FrHgLuS3 [Cmcm] by r2SCAN+rVV10 shifted to the HSE06 gap -> onset of direct absorption at 1 per μm 3.01 eV, calculated onset above band gap 0.10 eV, onset of direct absorption at 10 per μm 3.94 eV, direct absorption at 589 nm 0.00 per μm, efficiency of an ideal solar cell 0.5 μm thick by direct absorption 4.6 %
Br6CaLiU [P-31c] by r2SCAN+U shifted to the HSE06 gap -> onset of direct absorption at 1 per μm 3.18 eV, calculated onset above band gap 0.01 eV, onset of direct absorption at 10 per μm 3.51 eV, direct absorption at 589 nm 0.00 per μm, efficiency of an ideal solar cell 0.5 μm thick by direct absorption 2.7 %
CdK6O4 [P63mc] by r2SCAN shifted to the HSE06 gap -> onset of direct absorption at 1 per μm 3.05 eV, calculated onset above band gap 0.03 eV, onset of direct absorption at 10 per μm 3.65 eV, direct absorption at 589 nm 0.00 per μm, efficiency of an ideal solar cell 0.5 μm thick by direct absorption 4.0 %
C7H12O4 [C2] by r2SCAN+rVV10 shifted to the HSE06 gap -> onset of direct absorption at 1 per μm 5.93 eV, calculated onset above band gap 0.06 eV, onset of direct absorption at 10 per μm 7.43 eV, direct absorption at 589 nm 0.00 per μm, efficiency of an ideal solar cell 0.5 μm thick by direct absorption 0.0 %